Computed values

We ran PBE on the (11-20) surface of Hf3ZrCN3 in R3m (4.9 Å film) and found that its workfunction is 3.48 eV.
We ran LDA on a sheet of 3R-NbS2 in R3m (5 layers) and found that its workfunction is 6.38 eV.
We ran optB88-vdW on a thin (100)-oriented layer of intermetallic NaGa$_{4}$ (~8 Å thick, outermost Ga replaced by Si) and found that its workfunction is 3.61 eV.
We ran PBEsol on the (0001) surface of Pt2Ga3 in P-3m1 (10.4 Å film) and found that its workfunction is 4.29 eV.